HSE06 with spin-orbit coupling where it matters, over all directions predicts that Mg3MoO6 (space group R3) has an electron band mass of 2.92 m₀.

r²SCAN predicts that Fe3Pt4Ag (space group P4/mmm) has an energy cost of the most favourable interchange of two atoms of different species of 0.73 eV.

r²SCAN predicts that CaBi4O9 (space group Cmc21) has a density of 8.33 g cm⁻³, a signed distance to the hull of all other phases (positive above) of 1 meV atom⁻¹ and a cohesive energy of 4.06 eV/atom.

r2SCAN+rVV10 gives Ga(SH)S (space group Pna21) a cell volume per atom of 19 Å^3/atom.

r²SCAN predicts that ordered LiGaTe0.5Se1.5 (space group C2) has a G of 18 GPa and a modulus of elasticity of 47 GPa.

r2SCAN+rVV10 predicts that Ga4S3 (space group Pnnm) has an incompressibility of 39 GPa.

r²SCAN predicts that the AcGe2 (1 0 5) surface (space group I41/amd) has a surface energy of 0.6 J/m2.

r²SCAN gives realgar (As4S4) (space group P21/c) a fixed-lattice temperature coefficient of the bandgap dE_g/dT around 300 K using r2SCAN phonons of -0.702 meV/K.

r²SCAN gives the Mg2Al7 (2-1-12) surface (space group P-31m) a surface energy of 0.9 J/m2.

r²SCAN predicts that MgRuGa (space group Cmcm) has a density of 6.88 g cm⁻³, a signed distance to the hull of all other phases (positive above) of 30 meV atom⁻¹, a cohesive energy of 3.88 eV/atom and a D(E_F) of 0.36 per eV per atom.

RPBE gives Ni5Si2 (space group Cccm) an energy of hydrogen adsorption with the revised Perdew–Burke–Ernzerhof (RPBE) functional of -0.63 eV and a ΔE_OH* (RPBE) of -0.34 eV.

r2SCAN+rVV10 gives GeSiS3 (space group P21/c) a density of 2.82 g cm⁻³, a signed distance to the hull of all other phases (positive above) of 26 meV atom⁻¹ and a cohesive energy of 4.17 eV/atom.

r²SCAN gives Li8Te2O9 (space group P-1) a G of 34 GPa and a modulus of elasticity of 86 GPa.

r2SCAN+rVV10 gives La3Pd4In7 (space group C2/m) a magnetic moment of 0.0 Bohr magnetons per atom.

r²SCAN predicts that the Ga(IO3)3 (11-21) surface (space group P63) has a surface energy of 0.6 J/m2.

r2SCAN+rVV10 predicts that Ta2VS6 (space group Cm) has an energy barrier for interlayer sliding of 1.54 meV/Å².